Simulation summary

According to r²SCAN, PdPt2Cu9 (space group P4/mmm, no. 123) has an average Bader volume of Pd of 15.6 Å^3, an average Bader volume of Pt of 17.7 Å^3 and an average Bader volume of Cu of 11.0 Å^3.
According to r²SCAN, ZrWFe4 (space group F-43m, no. 216) has an average Bader volume of Zr of 12.9 Å^3, an average Bader volume of W of 19.2 Å^3 and an average Bader volume of Fe of 12.8 Å^3.
According to r²SCAN+rVV10, Ba6RhIr (space group C2/m, no. 12) has an average Bader volume of Ba of 48.0 Å^3, an average Bader volume of Rh of 42.7 Å^3 and an average Bader volume of Ir of 43.9 Å^3.
According to r²SCAN, Zr3Co (space group Cmcm, no. 63) has an average Bader volume of Zr of 19.6 Å^3 and an average Bader volume of Co of 21.0 Å^3.
According to r²SCAN+rVV10, C12H17Cl2NO4 (space group P-1) has an average Bader volume of C of 8.4 Å^3, an average Bader volume of H of 5.8 Å^3, an average Bader volume of O of 16.4 Å^3, an average Bader volume of N of 8.4 Å^3 and an average Bader volume of Cl of 29.6 Å^3.
At the r²SCAN+rVV10 level, C6H5BrN2O (space group P2_1/c, no. 14) shows an average Bader volume of C of 9.2 Å^3, an average Bader volume of H of 4.8 Å^3, an average Bader volume of O of 17.5 Å^3, an average Bader volume of N of 16.1 Å^3 and an average Bader volume of Br of 37.5 Å^3.
According to r²SCAN, HfNbGa2 (space group Amm2) has an average Bader volume of Hf of 15.2 Å^3, an average Bader volume of Nb of 17.4 Å^3 and an average Bader volume of Ga of 18.4 Å^3.
At the r²SCAN level, Sc2IrGa (space group P4/mmm, no. 123) shows an average Bader volume of Sc of 10.6 Å^3, an average Bader volume of Ir of 26.0 Å^3 and an average Bader volume of Ga of 23.3 Å^3.
According to r²SCAN, NbNiRhIr (space group Pmmm, no. 47) has an average Bader volume of Nb of 11.7 Å^3, an average Bader volume of Ni of 11.2 Å^3, an average Bader volume of Rh of 15.2 Å^3 and an average Bader volume of Ir of 17.6 Å^3.
According to r²SCAN, Sc2MoPt9 (space group P4/mmm, no. 123) has an average Bader volume of Sc of 9.2 Å^3, an average Bader volume of Mo of 12.2 Å^3 and an average Bader volume of Pt of 17.4 Å^3.
At the r²SCAN level, ScNbO4 (space group C2/m) shows an average Bader volume of Sc of 8.6 Å^3, an average Bader volume of Nb of 9.5 Å^3 and an average Bader volume of O of 15.6 Å^3.
According to r²SCAN+U+rVV10, C6H10CoO6 (space group C2/c) has an average Bader volume of Co of 9.2 Å^3, an average Bader volume of H of 5.2 Å^3, an average Bader volume of C of 8.3 Å^3 and an average Bader volume of O of 14.3 Å^3.
At the r²SCAN level, TiNb4Ir5 (space group P4/mmm, no. 123) shows an average Bader volume of Ti of 8.3 Å^3, an average Bader volume of Nb of 12.8 Å^3 and an average Bader volume of Ir of 19.4 Å^3.
At the r²SCAN level, Co8Zn (space group I4/mmm) shows an average Bader volume of Co of 11.0 Å^3 and an average Bader volume of Zn of 11.2 Å^3.
At the r²SCAN level, Y2Rh5B4 (space group Fmmm, no. 69) shows an average Bader volume of Y of 14.6 Å^3, an average Bader volume of Rh of 16.8 Å^3 and an average Bader volume of B of 8.8 Å^3.
At the r²SCAN+rVV10 level, Cs3Rb2CuSb2 (space group R-3m) shows an average Bader volume of Cs of 40.0 Å^3, an average Bader volume of Rb of 33.3 Å^3, an average Bader volume of Cu of 28.8 Å^3 and an average Bader volume of Sb of 59.7 Å^3.
At the r²SCAN level, CePt2Sn (space group P6_3/mmc, no. 194) shows an average Bader volume of Ce of 19.1 Å^3, an average Bader volume of Pt of 23.0 Å^3 and an average Bader volume of Sn of 19.8 Å^3.
According to r²SCAN+rVV10, In2Sn2Bi3 (space group Cmmm, no. 65) has an average Bader volume of In of 25.6 Å^3, an average Bader volume of Sn of 28.9 Å^3 and an average Bader volume of Bi of 32.7 Å^3.
According to r²SCAN+U, Co2Sc2O7 (space group I4_1/a, no. 88) has an average Bader volume of Co of 6.7 Å^3, an average Bader volume of Sc of 8.3 Å^3 and an average Bader volume of O of 10.9 Å^3.
At the r²SCAN level, L12 YIn3 shows an average Bader volume of Y of 17.3 Å^3 and an average Bader volume of In of 27.0 Å^3.
At the r²SCAN level, Y2Nb4Al3N3 (space group C2/c, no. 15) shows an average Bader volume of Y of 14.8 Å^3, an average Bader volume of Nb of 15.7 Å^3, an average Bader volume of Al of 20.5 Å^3 and an average Bader volume of N of 11.3 Å^3.
At the r²SCAN+U level, Ag2MgNiF6 (space group Fm-3m) shows an average Bader volume of Ag of 18.4 Å^3, an average Bader volume of Mg of 4.2 Å^3, an average Bader volume of Ni of 8.1 Å^3 and an average Bader volume of F of 12.1 Å^3.
According to r²SCAN, Sr2Pb (space group Pnma, no. 62) has an average Bader volume of Sr of 24.7 Å^3 and an average Bader volume of Pb of 67.9 Å^3.
According to r²SCAN+rVV10, SrGeAs2 (space group C2/c, no. 15) has an average Bader volume of Sr of 20.4 Å^3, an average Bader volume of Ge of 18.7 Å^3 and an average Bader volume of As of 33.1 Å^3.